With r2SCAN, we obtain for Rh₂IrSn₄ (C2/m, monoclinic) a reflectance (450 nm) of 44 %, a reflectance (550 nm) of 49 %, a reflectance (633 nm) of 52 % and a reflectance (650 nm) of 52 %.